Calculated properties

1. C$_{3}$HfN$_{2}$Nb$_{4}$ (space group #166): r2SCAN density 9.05 g/cm³, energy above competing phases 42 meV/atom, cohesive energy 7.45 eV/atom, states at Fermi level 0.32 per eV per atom
2. ClTl (space group #63): r2SCAN+rVV10 density 6.78 g/cm³, energy above competing phases 14 meV/atom, cohesive energy 3.03 eV/atom; vs measured: ClTl (Pm-3m): density = 7 g/cm³ (288 to 298 K), cohesive energy = 508 kJ/mol (heats of formation)
3. Ag$_{6}$InMg (space group #225): r2SCAN density 9.11 g/cm³, energy above competing phases 9 meV/atom, cohesive energy 2.75 eV/atom, states at Fermi level 0.29 per eV per atom
4. CaO$_{2}$ (space group #15): r2SCAN density 3.15 g/cm³, energy above competing phases -2 meV/atom, cohesive energy 4.75 eV/atom; vs measured: CaO2 (I4/mmm): density = 3.23 g/cm³
5. Co$_{2}$H$_{9}$Rb$_{3}$ (space group #164): r2SCAN density 3.44 g/cm³, cohesive energy 2.47 eV/atom
6. AuInLiMg (space group #216): PBEsol density 8.11 g/cm³, states at Fermi level 0.23 per eV per atom
7. BaAuTl3 (space group I4mm): PBEsol density 10.78 g/cm³, states at Fermi level 0.52 per eV per atom
8. BBeW (space group #194): r2SCAN density 12.22 g/cm³, cohesive energy 6.27 eV/atom, states at Fermi level 0.26 per eV per atom
9. BI$_{2}$La$_{2}$ (space group #164): PBE density 4.87 g/cm³, energy above competing phases 312 meV/atom, cohesive energy 4.23 eV/atom, states at Fermi level 0.80 per eV per atom
10. F$_{6}$Li$_{2}$Si (space group #164): r2SCAN density 2.01 g/cm³, energy above competing phases 100 meV/atom, cohesive energy 4.74 eV/atom; vs measured: F6Li2Si (hexagonal, P321): density = 2.8 g/cm³
11. CaSnN2 (space group R-3m): r2SCAN+rVV10 density 5.98 g/cm³, energy above competing phases -132 meV/atom, cohesive energy 4.52 eV/atom
12. HgI$_{2}$O$_{6}$ (space group #143): r2SCAN+rVV10 density 6.97 g/cm³, energy above competing phases 18 meV/atom, cohesive energy 2.69 eV/atom
13. NNb$_{2}$Si$_{3}$Zr$_{3}$ (space group #193): r2SCAN density 6.50 g/cm³, energy above competing phases -12 meV/atom, cohesive energy 6.57 eV/atom, states at Fermi level 0.50 per eV per atom
14. SrCdBiSb (space group I4/mmm): r2SCAN+rVV10 density 7.28 g/cm³, energy above competing phases 8 meV/atom, cohesive energy 2.82 eV/atom, states at Fermi level 0.17 per eV per atom
15. Ti3Mo2Ga3H (space group P63/mcm): PBE density 6.98 g/cm³, energy above competing phases 22 meV/atom, cohesive energy 4.65 eV/atom, states at Fermi level 0.87 per eV per atom
16. NaSbSe$_{2}$ (space group #166): r2SCAN+rVV10 density 4.95 g/cm³, energy above competing phases 24 meV/atom, cohesive energy 3.06 eV/atom; vs measured: NaSbSe2 (β, NaCl type, high-temperature modification, Fm-3m): density = 4.68 g/cm³ (directly measured, not X-ray density)
17. BaBr$_{2}$F (space group #15): r2SCAN+rVV10 density 4.73 g/cm³, energy above competing phases 34 meV/atom, cohesive energy 4.09 eV/atom
18. BaInGa3 (space group I-4m2): r2SCAN density 6.33 g/cm³, energy above competing phases 18 meV/atom, cohesive energy 3.08 eV/atom, states at Fermi level 0.17 per eV per atom
19. rock-salt BaTe (space group #225): r2SCAN density 4.99 g/cm³, cohesive energy 4.27 eV/atom; vs measured: density = 5.13 g/cm³ (298 K), cohesive energy = 707 kJ/mol (heats of formation)
20. Ag2GeS3 (space group Cmc21): r2SCAN+rVV10 density 4.85 g/cm³, energy above competing phases 7 meV/atom, cohesive energy 3.55 eV/atom; vs measured: density = 4.828 g/cm³ (orthorhombic, calculated from lattice parameters, X-ray)
21. Br$_{6}$CdRb$_{4}$ (space group #167): r2SCAN+rVV10 density 3.98 g/cm³, energy above competing phases -11 meV/atom, cohesive energy 2.99 eV/atom
22. Al$_{3}$MgRh$_{4}$ (space group #123): PBEsol density 7.97 g/cm³, states at Fermi level 0.17 per eV per atom
23. KO$_{4}$TlW (space group #19): r2SCAN+rVV10 density 6.35 g/cm³, energy above competing phases -6 meV/atom, cohesive energy 5.38 eV/atom
24. CdHIS (space group #31): rev-vdW-DF2 density 4.76 g/cm³, energy above competing phases 12 meV/atom
25. BaAuSi (space group P-6m2): PBE density 7.28 g/cm³, energy above competing phases 41 meV/atom, cohesive energy 3.76 eV/atom, states at Fermi level 0.71 per eV per atom
26. CaSb$_{2}$Zn$_{2}$ (space group #164): r2SCAN+rVV10 density 5.48 g/cm³, cohesive energy 2.79 eV/atom
27. O$_{4}$SbTa (space group #14): r2SCAN density 7.06 g/cm³, energy above competing phases 46 meV/atom, cohesive energy 6.02 eV/atom; vs measured: O4SbTa (stibiotantalite, Pna21): density = 7.53 g/cm³ (calculated from X-ray cell)
28. Ag$_{2}$Cs$_{2}$Te$_{4}$Zr (space group #21): r2SCAN density 5.31 g/cm³, energy above competing phases -50 meV/atom, cohesive energy 3.39 eV/atom
29. Föppl-structure Li$_{2}$O$_{2}$: r2SCAN density 2.39 g/cm³, energy above competing phases -34 meV/atom, cohesive energy 3.74 eV/atom; vs measured: density = 2.31 g/cm³ (hexagonal, 298 K)
30. F$_{4}$LiSb (space group #4): PBEsol density 3.79 g/cm³
31. Co$_{3}$Li$_{2}$O$_{6}$ (space group #12): r2SCAN+U density 4.94 g/cm³, energy above competing phases 32 meV/atom
32. KS$_{6}$TaZr$_{2}$ (space group #162): r2SCAN+rVV10 density 3.79 g/cm³, energy above competing phases 56 meV/atom, cohesive energy 5.59 eV/atom